RPBE on rescaled r2SCAN geometries run on Os-Al compound Os2Al3 (I4/mmm, tetragonal), self-supporting film (orientation (001), thickness 2.12 nm), 15 atomic layers, both faces Al-terminated and cut 1.26 Å above the next Os layer finished: Fermi-level DOS per atom = 0.284 states/(eV atom)
HSE06 on r2SCAN+rVV10 geometries run on polar o-HfO2 with 12.5% of the cations replaced by Y and 3.12% of the O sites left vacant as compensation, (001) film at +2% biaxial strain, one quasi-random Hf28Y4O62 cell, uniform polarization reversal with the polar and spacer layers swapping roles (remark: not checked against measurements) finished: switching barrier E_b = 40.8 meV per formula unit